Formula & Case & Method & Atoms-in-molecules (AIM) charge on Cl in the ground state [e] & QTAIM charge of Cl in the presence of the core hole, including the hole's charge [e] & Screening electrons gained by the adsorbate with the core hole (Bader count, which overstates charge transfer) \\
\hline
0.25 ML O(hcp)/Ru(0001)-(2×2) & Cl atom (bonded to Nb, and to Ru of the surface; one of 2 alike) of intact adsorbed NbCl5, coverage 0.99 per nm² & r2SCAN on r2SCAN+rVV10 geometries & -0.53 & -0.01 & 0.67 \\